Simulation summary

Task: estimate the r2SCAN+rVV10 result for the band of the antisymmetric Ge-Si stretch of SiH bonded to two Ge and Si (mixed with the motion of the slab's own bonds; one mode per cell) at the reacting site after the step SiH2* → SiH* + H* (bridging neighbouring atoms of two dimers in one row (Ge and Ge)) on otherwise clean Si(001)-2×1, with its top layer of Ge (computational cell 2.4 nm² in area) (remark: the product may have lower forms).
Answer: mean length of the stretching bonds 2.396 Å, Cartesian force constant between the bond's two atoms (along the bond) 6.6 eV/Å² and share of the named motion in the band 69 %

Task: estimate the rev-vdW-DF2 result for the band of the symmetric Mo-O stretch of OH bonded to three Mo (one mode per cell) at the reacting site after the step H2O → OH* + H* (H2O dissociates at a bond to H) on Mo(110)-(2×1)-O with O in threefold hollows at half-monolayer coverage (computational cell 1.1 nm² in area) (remark: the product may have lower forms).
Answer: mean length of the stretching bonds 2.139 Å

Q: What does r2SCAN+rVV10 give for the band of the O-H stretch of hydrogen-bonded OH bonded to two La and Mo (one mode per cell) at the reacting site after the step O-H* + MoO2Cl2 → O-MoO2Cl* + HCl on hydroxyl-terminated hexagonal La2O3(0001) with a surface OH density of 10.0 nm⁻² (computational cell 1.2 nm² in area) (remark: one of several forms of this termination; the product may have lower forms)?
A: The mean length of the stretching bonds is 0.973 Å, the Cartesian force constant between the bond's two atoms (along the bond) is 43.9 eV/Å² and the hydrogen-bond length from H to O is 2.10 Å.

Q: What does DFT-PBEsol give for the band of the O-H stretch of OH bonded to Zr (the 3rd highest in wavenumber of 3 such; one mode per cell) at the reacting site before the step Zr-O-H* + Hf(NMe2)4 → Zr-O-Hf(NMe2)3* + HNMe2 (earlier: ZrCl4 binds at O-H and loses Cl as HCl, then H2O replaces the grafted group's Cl with OH, releasing HCl (three times)) on α-cristobalite SiO2(101) surface with 4.9 single silanol groups per nm² (computational cell 1.6 nm² in area)?
A: The mean length of the stretching bonds is 0.973 Å.

Task: estimate the r2SCAN+rVV10 result for the band of the antisymmetric Si-N stretch of NH bonded to two Si (one mode per cell) at the reacting site after the step N-H* + HfBr4 → N-HfBr3* + HBr on NH2/NH-terminated β-Si3N4(0001) (6.0 NH2 nm⁻², 6.0 NH nm⁻²) (computational cell 1.5 nm² in area) (remark: the product may have lower forms).
Answer: mean length of the stretching bonds 1.705 Å and Cartesian force constant between the bond's two atoms (along the bond) 20.4 eV/Å²

Q: What does r2SCAN+rVV10 give for the band of the O-H stretch of hydrogen-bonded OH bonded to three Al (the higher in wavenumber of 2 such; one mode per cell) at the reacting site after the step O-H* + HfCl4 → O-HfCl3* + HCl on hydroxylated α-Al2O3(1-102) (4.1 terminal OH/nm², 4.1 bridging OH/nm²) (computational cell 1.2 nm² in area) (remark: the product may have lower forms)?
A: The mean length of the stretching bonds is 1.018 Å, the Cartesian force constant between the bond's two atoms (along the bond) is 27.2 eV/Å² and the hydrogen-bond length from H to O is 1.61 Å.

Q: What does r2SCAN+rVV10 give for the band of the In-O stretch of O bonded to In and Mo (2 modes per cell) at the reacting site after the step MoO2Cl2 → MoO2Cl* + Cl* on bare In2O3(111) in the bixbyite structure (computational cell 1.8 nm² in area) (remark: other bonds also changed, which the equation doesn't show; the product may have lower forms)?
A: The mean length of the stretching bonds is 2.277 Å.

Task: estimate the r2SCAN+rVV10 result for the band of the C-C stretch of CH bonded to two C and two Ru (mixed with the bend of CH bonded to two C and two Ru; C-C stretch of CH bonded to two C and Ru; one mode per cell) at the reacting site after the step RuCp2 → C10H9Ru* + H* (RuCp2 dissociates at a C-H bond of a ring) on Ru(0001), with a quarter layer of O in hcp hollows (2×2) (1.0 nm² cell) (remark: the product may have lower forms).
Answer: mean length of the stretching bonds 1.474 Å, Cartesian force constant between the bond's two atoms (along the bond) 18.6 eV/Å² and share of the named motion in the band 21 %

Q: What does DFT-PBEsol give for the band of the antisymmetric Si-O stretch of O bonded to Ga and Si (one mode per cell) at the reacting site after the step O-H* + O-Si(SiCl3)Cl2* → (O)2Si(SiCl3)Cl* + HCl (earlier: Si2Cl6 binds at O-H and loses Cl as HCl; SiCl3 = trichlorosilyl) on OH-terminated amorphous InGaZnO4 (6.9 OH nm⁻²) (computational cell 1.2 nm² in area) (remark: one small patch, and a learned potential made the glass; another conformer than in r2SCAN+rVV10; the product may have lower forms)?
A: The mean length of the stretching bonds is 1.619 Å.

Task: estimate the rev-vdW-DF2 result for the band of the antisymmetric Al-N stretch of N bonded to three Al and Hf (the 2nd highest in wavenumber of 3 such; one mode per cell) at the reacting site after the step Hf(NMe2)4 → Hf(NMe2)3* + NMe2* on AlN(10-10) (bare) (computational cell 0.9 nm² in area) (remark: the product may have lower forms).
Answer: mean length of the stretching bonds 1.898 Å

Q: What does DFT-PBEsol give for the band of the antisymmetric C-H stretch of CH3 bonded to Pt (4 modes per cell) at the reacting site after the step Pt(MeCp)Me3 → Pt(MeCp)Me2* + Me* on bare Ir(111) (1.0 nm² cell) (remark: other bonds also changed, which the equation doesn't show; the product may have lower forms)?
A: The mean length of the stretching bonds is 1.102 Å.

Task: estimate the rev-vdW-DF2 result for the band of the antisymmetric Rh-C stretch of C bonded to O and three Rh (mixed with the skeletal bend at C bonded to O and three Rh; skeletal bend at Rh bonded to C and 9 Rh; 2 modes per cell) at the reacting site after the step CoCp(CO)2 → Co(C5H5)(CO)* + CO* on clean Rh(111) (computational cell 1.0 nm² in area) (remark: the product may have lower forms).
Answer: mean length of the stretching bonds 2.077 Å

Task: estimate the rev-vdW-DF2 result for the band of the O-H stretch of hydrogen-bonded OH bonded to two Hf (one mode per cell) at the reacting site after the step O-H* + O-MoO2Cl* → (O)2MoO2* + HCl (earlier: MoO2Cl2 binds at O-H and loses Cl as HCl) on hydroxylated m-HfO2(001) surface at a bridging OH coverage of 7.6 nm⁻² (computational cell 1.1 nm² in area) (remark: the product may have lower forms).
Answer: mean length of the stretching bonds 1.020 Å

Task: estimate the DFT-PBEsol result for the band of the antisymmetric Si-C stretch of CH3 bonded to Si (mixed with the rock of CH3 bonded to Si; 2 modes per cell) at the reacting site after the step O-H* + SiMe3(NMe2) → O-SiMe3* + HNMe2 on hydroxylated bixbyite Y2O3(111), with 3.1 bridging OH per nm² (1.9 nm² cell) (remark: the product may have lower forms).
Answer: mean length of the stretching bonds 1.881 Å

Task: estimate the rev-vdW-DF2 result for the band of the symmetric Al-Mo stretch of Mo bonded to four Al and four Cl (mixed with the motion of the slab's own bonds; Al-Cl stretch of Cl bonded to Al and Mo; one mode per cell) at the reacting site before the step MoCl4* → MoCl3* + Cl* (earlier: MoCl5 dissociates at its bond to Cl) on bare Al(111) (1.1 nm² cell).
Answer: mean length of the stretching bonds 2.587 Å

Q: What does rev-vdW-DF2 give for the band of the antisymmetric Mo-O stretch of O bonded to Mo and W (mixed with the W-O stretch of O bonded to Mo and W; one mode per cell) at the reacting site after the step MoO2Cl2 → MoO2Cl* + Cl* on bare monoclinic WO3(001) (1.1 nm² cell) (remark: the product may have lower forms)?
A: The mean length of the stretching bonds is 1.823 Å.

Q: What does r2SCAN+rVV10 give for the band of the Ge-O stretch of OH bonded to Ge (3 modes per cell) at the reacting site after the step O-H* + SiMe3(NMe2) → O-SiMe3* + HNMe2 on (OH + H)/Ge(100)-(2×1) with one pair on every dimer and all pairs oriented alike along the row (computational cell 1.3 nm² in area) (remark: the product may have lower forms)?
A: The mean length of the stretching bonds is 1.810 Å and the Cartesian force constant between the bond's two atoms (along the bond) is 18.8 eV/Å².